| Formula | Space group | observed | Method | Remark | Pugh's ductility index (B/G) | Longitudinal wave speed cL [km s⁻¹] | Shear-wave speed cs [km s⁻¹] | Average speed of sound [km s⁻¹] | Debye characteristic temperature [K] | Minimal lattice thermal conductivity (k_min) [W m⁻¹ K⁻¹] |
|---|---|---|---|---|---|---|---|---|---|---|
| Y4P2Te | R-3m | - | r2SCAN+rVV10 | metallic, and in good metals electrons carry most of the heat | 1.72 | 4.97 | 2.84 | 3.16 | 315 | 0.66 |
| Ba3 S1 Se2 | Immm | - | r2SCAN+rVV10 | - | 1.73 | 3.97 | 2.27 | 2.52 | 229 | 0.44 |
| Sc(HCO2)3 | R-3c | - | r2SCAN+rVV10 | - | 2.28 | 4.31 | 2.27 | 2.54 | 342 | 1.0 |
| Pt1 Rh2 Te6 | P-31m | - | r2SCAN+rVV10 | metallic, and in good metals electrons carry most of the heat | 2.12 | 3.32 | 1.78 | 1.99 | 205 | 0.46 |
| Cr1 Pt1 Rh4 | Pmmm | - | r²SCAN | metallic, and in good metals electrons carry most of the heat | 1.82 | 5.72 | 3.22 | 3.58 | 444 | 1.2 |
| Pt3 Rh1 Sb4 | P2/m | - | r²SCAN | metallic, and in good metals electrons carry most of the heat | 3.61 | 4.02 | 1.81 | 2.04 | 222 | 0.57 |
| Fe1 Ru3 Ti4 | Pmmm | - | r²SCAN | metallic, and in good metals electrons carry most of the heat | 1.87 | 6.65 | 3.71 | 4.14 | 510 | 1.3 |
| Al1 N1 O1 Sr1 | Pca21 | - | r²SCAN | - | 2.10 | 6.68 | 3.60 | 4.02 | 494 | 1.3 |
| Ga3 Ir1 La2 | Cm | - | r²SCAN | metallic, and in good metals electrons carry most of the heat | 2.82 | 3.65 | 1.79 | 2.01 | 212 | 0.51 |
| In1 Mg1 Sb1 | Pnma | - | r2SCAN+rVV10 | - | 1.78 | 3.50 | 1.98 | 2.20 | 217 | 0.45 |
| Be1 Li2 Si1 Te4 | I-4 | - | r2SCAN+rVV10 | - | 2.17 | 3.60 | 1.92 | 2.15 | 213 | 0.46 |
| C3H5N5O3Zn | Cc | - | r2SCAN+rVV10 | - | 2.67 | 4.87 | 2.43 | 2.73 | 385 | 1.2 |
| ordered W0.25Mo0.75Te0.5Se1.5 | P3m1 | - | r2SCAN+rVV10 | - | 1.40 | 3.51 | 2.13 | 2.35 | 250 | 0.55 |
| beta-InSe | P63/mmc | InSe (hexagonal): Debye temperature = 190 K | r2SCAN+rVV10 | - | 1.85 | 2.97 | 1.66 | 1.85 | 178 | 0.37 |
| Bi1 N1 O6 Se1 | C2/c | - | r2SCAN+rVV10 | - | 1.99 | 3.37 | 1.85 | 2.06 | 257 | 0.69 |
| ordered W0.5Mo0.5TeSe | P-3m1 | - | r2SCAN+rVV10 | - | 1.35 | 3.30 | 2.02 | 2.23 | 233 | 0.50 |